Co4 Ni1 Sn10 (#139)
functional: PBE
electronic density of states near the Fermi level (within about 0.4 eV): 0.465 states/eV per atom

Re1 S6 Se2 V3 (#156)
functional: PBE+D3(BJ)
electronic density of states near the Fermi level (within about 0.4 eV): 0.613 states/eV per atom
spin polarization near the Fermi level: -7.91 %
maximum local spin moment: 0.734 μ_B

AgLi3O8 (Amm2)
functional: PBE+D3(BJ)
electronic density of states near the Fermi level (within about 0.4 eV): 0.350 states/eV per atom

Zr5CuSn3 (P63/mcm)
functional: optB88-vdW
electronic density of states near the Fermi level (within about 0.4 eV): 0.793 states/eV per atom